DFT results

Within DFT (r2SCAN), Mg2Pd3Au (space group Cmmm, orthorhombic) is found to have an average QTAIM atomic volume of Mg of 5.5 Å3, an average QTAIM atomic volume of Pd of 21.1 Å3 and an average QTAIM atomic volume of Au of 20.4 Å3. Within r²SCAN+U+rVV10, Cs2MnBr4Cl2 (space group I4/mmm, tetragonal) is found to have an electron band mass of 1.50 m₀. YbCmS3 (space group Cmcm, orthorhombic) was studied in DFT (r2SCAN), where its S 3p electron count per atom (filled states) equals 4.6 and its mean energy of the filled sulfur 3p states measured from the Fermi level equals -2.06 eV. Within DFT (r2SCAN), ScMoNi6 (space group Pmm2, orthorhombic) is found to have a real part of the dielectric constant at a wavelength of 633 nm of -3.3 and an ε2 at 633 nm of 32. Rb2LiNbS4 (space group P-1) was studied in r²SCAN+rVV10, where its C11 equals 38.9 GPa, its C12 equals 8.0 GPa, its C13 equals 7.6 GPa, its C22 equals 45.2 GPa, its C23 equals 17.4 GPa and its C33 equals 41.4 GPa. Within DFT (r2SCAN), La2Ga3Si (space group P-6m2) is found to have an elastic shear modulus of 59.2 GPa, a Young's modulus of 142 GPa, a Poisson ratio of 0.20, a mass density of 6.15 g/cm3, a B of 76.9 GPa and a universal elastic anisotropy index of 0.12. La2O2(CN2) (space group P6_3/mmc, hexagonal) was studied in DFT (r2SCAN), where its effective mass of electrons in the (001) plane equals 1.5 m₀ and its me*[001] equals 6.5 m₀. La2RhSn3 (space group Cm, monoclinic) was studied in DFT (r2SCAN), where its cell volume per atom equals 26.5 A^3/atom.